## rhombohedral CdAlBiTe (R3m, #160)
HSE results
lattice thermal conductivity along a at 300 K by the Boltzmann equation in HSE06: 7.61 W/(m K)
lattice thermal conductivity along b at 300 K by the Boltzmann equation in HSE06: 7.61 W/(m K)
lattice thermal conductivity along c at 300 K by the Boltzmann equation in HSE06: 6.63 W/(m K)
free path beyond which half of the heat is carried at 300 K by the Boltzmann equation in HSE06: 104.1 nm
mean lattice thermal conductivity with one isotope of each element at 300 K by the Boltzmann equation in HSE06: 7.37 W/(m K)
share of the heat-carrying phonons' scattering that is by four-phonon collisions at 300 K by the Boltzmann equation in HSE06: 21.0 %